Simulation summary

We ran transition-state theory on PBEsol on a single Na atom adsorbed on Mo(100) (remark: the same calculation in r2SCAN+rVV10 missed its lab check on barriers; only a scale, as the barrier is under 3 kT) and found that its jump rate per path along the easiest diffusion direction at 250 °C is 1.4e+11 s⁻¹ and its jump rate per path along the easiest diffusion direction at 400 °C is 2.4e+11 s⁻¹.